amorphous In-Ga-Zn oxide (In:Ga:Zn = 10:1:1), In atom (bonded to 6 O; 2.52 Å from the defect) at an O vacancy holding two H (charge +2; as one H on metal and a hydroxyl; the missing O was bonded to 4 In; nearest metals In at 2.1 Å, In at 2.2 Å, In at 2.3 Å, In at 2.3 Å and In at 3.4 Å); LAK on r2SCAN geometries (remark: such values missed their lab check, which had only other elements; a learned potential made the glass); ¹¹⁵In quadrupole coupling C_Q (eQV_zz/h) 272 MHz
amorphous indium gallium zinc oxide with an atomic ratio of In:Ga:Zn = 1:2:1, In atom (bonded to 5 O; 3.75 Å from the defect) at an O vacancy (charge +2; the missing O was bonded to 1 In and 2 Ga; nearest metals In at 1.8 Å, Ga at 1.9 Å, Ga at 2.2 Å, Ga at 3.5 Å and Zn at 3.7 Å); DFT-r2SCAN (remark: such values missed their lab check, which had only other elements; a learned potential made the glass; includes a lasting rearrangement of the glass); ¹¹⁵In quadrupole coupling C_Q (eQV_zz/h) -179 MHz; quadrupolar asymmetry parameter ηQ 0.59
amorphous In-Zn oxide (In:Zn = 1:1), In atom (bonded to 5 O and 1 H; to 5 O without the defect; 2.35 Å from the defect) at an O vacancy holding two H (charge +2; as one H on metal and a hydroxyl; the missing O was bonded to 4 In; nearest metals In at 1.9 Å, In at 2.2 Å, In at 2.3 Å, In at 2.3 Å and Zn at 3.5 Å); LAK on r2SCAN geometries (remark: such values missed their lab check, which had only other elements; a learned potential made the glass); ¹¹⁵In quadrupole coupling C_Q (eQV_zz/h) 161 MHz
amorphous indium gallium zinc oxide with an atomic ratio of In:Ga:Zn = 3:1:2, In atom (bonded to 6 O at 2.09 to 2.63 Å), defect-free quenched configuration #4; r2SCAN with semicore states (remark: such values missed their lab check, which had only other elements; a learned potential made the glass); ¹¹⁵In quadrupole coupling C_Q (eQV_zz/h) 313 MHz
amorphous indium gallium zinc oxide with an atomic ratio of In:Ga:Zn = 1:4:1, In atom (with a share of the trapped electrons; neighbours O at 2.08, 2.16, 2.35 and 2.42 Å; nearest metal Ga at 2.67 Å; 1.68 Å from the defect) at an O vacancy (charge 0; the missing O was bonded to 1 In and 1 Ga; nearest metals Ga at 1.6 Å, In at 1.7 Å, Ga at 2.8 Å, Zn at 3.0 Å and Ga at 3.7 Å); LAK on r2SCAN geometries (remark: such values missed their lab check, which had only other elements; a learned potential made the glass); ¹¹⁵In quadrupole coupling C_Q (eQV_zz/h) -377 MHz; quadrupolar asymmetry parameter ηQ 0.61
In2O3 (amorphous), In atom (bonded to 5 O; 2.23 Å from the defect) at an O vacancy (charge +2; the missing O was bonded to 4 In; nearest metals In at 2.2 Å, In at 2.4 Å, In at 2.4 Å, In at 2.7 Å and In at 4.0 Å); HSE06 on r2SCAN geometries (remark: such values missed their lab check, which had only other elements; a learned potential made the glass); ¹¹⁵In quadrupole coupling C_Q (eQV_zz/h) 128 MHz
InGaZnO4 (amorphous), In atom (bonded to 6 O; 3.62 Å from the defect) at an O vacancy (charge +2; the missing O was bonded to 2 Ga and 1 Zn; nearest metals Ga at 2.3 Å, Zn at 2.4 Å, Ga at 2.4 Å, Ga at 3.1 Å and In at 3.5 Å); LAK on r2SCAN geometries (remark: such values missed their lab check, which had only other elements; a learned potential made the glass); ¹¹⁵In quadrupole coupling C_Q (eQV_zz/h) 180 MHz
amorphous indium gallium zinc oxide with an atomic ratio of In:Ga:Zn = 5:1:3, In atom (bonded to 5 O; 3.29 Å from the defect) at an O vacancy holding one H (charge +1; as H on metal; the missing O was bonded to 3 In and 1 Zn; nearest metals In at 1.9 Å, In at 2.5 Å, In at 2.5 Å, Zn at 2.6 Å and In at 3.3 Å); LAK on r2SCAN geometries (remark: such values missed their lab check, which had only other elements; a learned potential made the glass; includes a lasting rearrangement of the glass); ¹¹⁵In quadrupole coupling C_Q (eQV_zz/h) -271 MHz
In-Ga-O in the amorphous phase (In:Ga at. ratio 2:1), In atom (bonded to 5 O and 1 H; to 5 O without the defect; 2.20 Å from the defect) at interstitial H (charge -1; as H on metal; nearest metals In at 1.8 Å, In at 2.2 Å, In at 2.5 Å, In at 3.0 Å and In at 3.2 Å); HSE06 on r2SCAN geometries (remark: such values missed their lab check, which had only other elements; a learned potential made the glass; usually not the lowest form at this charge; includes a lasting rearrangement of the glass); ¹¹⁵In quadrupole coupling C_Q (eQV_zz/h) 148 MHz
amorphous In-Zn oxide (In:Zn = 1:3), In atom (bonded to 6 O; 3.16 Å from the defect) at an O vacancy holding one H (charge -1; as H on metal; the missing O was bonded to 1 In and 3 Zn; nearest metals Zn at 1.5 Å, Zn at 2.0 Å, Zn at 2.1 Å, In at 2.1 Å and In at 3.5 Å); LAK on r2SCAN geometries (remark: such values missed their lab check, which had only other elements; a learned potential made the glass; it may ionize in a larger cell; metals trap two of the electrons, and in HSE06 such forms are almost never as stable as charge +1); ¹¹⁵In quadrupole coupling C_Q (eQV_zz/h) -337 MHz
amorphous indium gallium zinc oxide with an atomic ratio of In:Ga:Zn = 1:1:4, In atom (bonded to 4 O; to 5 O without the defect; 1.60 Å from the defect) at an O vacancy (charge +2; the missing O was bonded to 1 In and 3 Zn; nearest metals In at 1.6 Å, Zn at 2.5 Å, Zn at 2.5 Å, Zn at 2.7 Å and Ga at 3.0 Å); HSE06 on r2SCAN geometries (remark: such values missed their lab check, which had only other elements; a learned potential made the glass); ¹¹⁵In quadrupole coupling C_Q (eQV_zz/h) 256 MHz
amorphous indium gallium zinc oxide with an atomic ratio of In:Ga:Zn = 2:1:1, In atom (bonded to 6 O at 2.10 to 2.65 Å), defect-free quenched configuration #6; HSE06 on r2SCAN geometries (remark: such values missed their lab check, which had only other elements; a learned potential made the glass); ¹¹⁵In quadrupole coupling C_Q (eQV_zz/h) 270 MHz
In-Zn-O in the amorphous phase (In:Zn at. ratio 5:1), In atom (bonded to 5 O; to 6 O without the defect; 2.77 Å from the defect) at an O vacancy holding two H (charge +2; as one H on metal and a hydroxyl; the missing O was bonded to 4 In and 1 Zn; nearest metals Zn at 2.0 Å, In at 2.3 Å, In at 2.6 Å, In at 2.7 Å and In at 2.8 Å); LAK on r2SCAN geometries (remark: such values missed their lab check, which had only other elements; a learned potential made the glass); ¹¹⁵In quadrupole coupling C_Q (eQV_zz/h) 213 MHz
In-Zn-O in the amorphous phase (In:Zn at. ratio 2:1), In atom (bonded to 6 O and 1 H; to 6 O without the defect; 2.10 Å from the defect) at interstitial H (charge -1; as H on metal; nearest metals In at 1.8 Å, In at 2.1 Å, In at 2.7 Å, Zn at 3.1 Å and Zn at 3.4 Å); HSE06 on r2SCAN geometries (remark: such values missed their lab check, which had only other elements; a learned potential made the glass; usually not the lowest form at this charge); ¹¹⁵In quadrupole coupling C_Q (eQV_zz/h) 171 MHz
amorphous In-Ga oxide (In:Ga = 1:2), In atom (bonded to 6 O; 3.96 Å from the defect) at an O vacancy holding one H (charge -1; as H on metal; the missing O was bonded to 1 In and 3 Ga; nearest metals In at 2.0 Å, Ga at 2.1 Å, Ga at 2.2 Å, Ga at 2.4 Å and Ga at 3.2 Å); DFT-r2SCAN (remark: such values missed their lab check, which had only other elements; a learned potential made the glass; metals trap two of the electrons, and in HSE06 such forms are almost never as stable as charge +1; the sign means little, as η is near 1); ¹¹⁵In quadrupole coupling C_Q (eQV_zz/h) 214 MHz; quadrupolar asymmetry parameter ηQ 0.90
amorphous In-Ga oxide (In:Ga = 3:1), In atom (bonded to 6 O; 3.24 Å from the defect) at interstitial H (charge +1; as a hydroxyl; nearest metals In at 2.5 Å, In at 2.7 Å, In at 2.7 Å, Ga at 2.8 Å and Ga at 2.9 Å); DFT-r2SCAN (remark: such values missed their lab check, which had only other elements; a learned potential made the glass; includes a lasting rearrangement of the glass); ¹¹⁵In quadrupole coupling C_Q (eQV_zz/h) 204 MHz; quadrupolar asymmetry parameter ηQ 0.39
amorphous In-Ga-Zn oxide (In:Ga:Zn = 2:2:1), In atom (bonded to 6 O at 2.10 to 2.50 Å), defect-free, quenched sample 3; r2SCAN with semicore states (remark: such values missed their lab check, which had only other elements; a learned potential made the glass); ¹¹⁵In quadrupole coupling C_Q (eQV_zz/h) -270 MHz
amorphous indium gallium zinc oxide with an atomic ratio of In:Ga:Zn = 1:3:2, In atom (bonded to 5 O at 2.00 to 2.24 Å), defect-free quenched configuration #2; r2SCAN with semicore states (remark: such values missed their lab check, which had only other elements; a learned potential made the glass); ¹¹⁵In quadrupole coupling C_Q (eQV_zz/h) -270 MHz
amorphous indium gallium zinc oxide with an atomic ratio of In:Ga:Zn = 3:1:1, In atom (bonded to 5 O; to 6 O without the defect; 2.76 Å from the defect) at an O vacancy (charge 0; the missing O was bonded to 3 In and 1 Ga; nearest metals In at 1.7 Å, Ga at 1.7 Å, In at 2.6 Å, In at 2.8 Å and In at 3.5 Å); DFT-r2SCAN (remark: such values missed their lab check, which had only other elements; a learned potential made the glass); ¹¹⁵In quadrupole coupling C_Q (eQV_zz/h) 305 MHz; quadrupolar asymmetry parameter ηQ 0.31
In-Zn-O in the amorphous phase (In:Zn at. ratio 1:2), In atom (with a share of the trapped electrons; neighbours O at 2.16, 2.16 and 2.28 Å; nearest metal Zn at 2.73 Å; 3.01 Å from the defect) at interstitial H (charge -1; as a hydroxyl; nearest metals In at 2.6 Å, Zn at 2.7 Å, In at 2.8 Å, Zn at 2.8 Å and Zn at 2.9 Å); LAK on r2SCAN geometries (remark: such values missed their lab check, which had only other elements; a learned potential made the glass; metals trap two of the electrons, and in HSE06 such forms are almost never as stable as charge +1; includes a lasting rearrangement of the glass; the sign means little, as η is near 1); ¹¹⁵In quadrupole coupling C_Q (eQV_zz/h) 303 MHz; quadrupolar asymmetry parameter ηQ 0.91
amorphous indium gallium zinc oxide with an atomic ratio of In:Ga:Zn = 4:2:3, In atom (with a share of the trapped electrons; neighbours O at 2.06, 2.09 and 2.24 Å; nearest metal Ga at 2.66 Å; 3.84 Å from the defect) at an O vacancy holding one H (charge -1; as H on metal; the missing O was bonded to 2 In and 1 Ga; nearest metals Ga at 1.7 Å, In at 2.1 Å, Zn at 2.7 Å, In at 3.4 Å and Zn at 3.5 Å); LAK on r2SCAN geometries (remark: such values missed their lab check, which had only other elements; a learned potential made the glass; it may ionize in a larger cell; metals trap two of the electrons, and in HSE06 such forms are almost never as stable as charge +1; includes a lasting rearrangement of the glass; the sign means little, as η is near 1); ¹¹⁵In quadrupole coupling C_Q (eQV_zz/h) -294 MHz; quadrupolar asymmetry parameter ηQ 0.85
amorphous indium gallium zinc oxide with an atomic ratio of In:Ga:Zn = 2:1:2, In atom (bonded to 5 O; to 6 O without the defect; 2.44 Å from the defect) at an O vacancy (charge 0; the missing O was bonded to 3 In and 1 Ga; nearest metals Ga at 1.6 Å, In at 1.9 Å, In at 2.4 Å, In at 2.4 Å and Ga at 3.5 Å); LAK on r2SCAN geometries (remark: such values missed their lab check, which had only other elements; a learned potential made the glass); ¹¹⁵In quadrupole coupling C_Q (eQV_zz/h) 113 MHz
amorphous In-Ga-Zn oxide (In:Ga:Zn = 1:1:2), In atom (neighbours O at 2.14, 2.22, 2.27, 2.37 and 2.45 Å; H at 1.81 Å; nearest metal Zn at 3.09 Å; 1.81 Å from the defect) at an O vacancy holding one H (charge -1; as H on metal; the missing O was bonded to 2 In and 2 Zn; nearest metals Zn at 1.6 Å, In at 1.9 Å, Zn at 2.3 Å, In at 2.8 Å and Zn at 3.5 Å); DFT-r2SCAN (remark: such values missed their lab check, which had only other elements; a learned potential made the glass; metals trap two of the electrons, and in HSE06 such forms are almost never as stable as charge +1); ¹¹⁵In quadrupole coupling C_Q (eQV_zz/h) -323 MHz; quadrupolar asymmetry parameter ηQ 0.83
amorphous In-Ga-Zn oxide (In:Ga:Zn = 4:1:1), In atom (bonded to 6 O; 3.95 Å from the defect) at interstitial H (charge -1; as H on metal; nearest metals In at 1.8 Å, Zn at 2.1 Å, In at 2.6 Å, Zn at 2.8 Å and In at 3.0 Å); HSE06 on r2SCAN geometries (remark: such values missed their lab check, which had only other elements; a learned potential made the glass; usually not the lowest form at this charge); ¹¹⁵In quadrupole coupling C_Q (eQV_zz/h) 163 MHz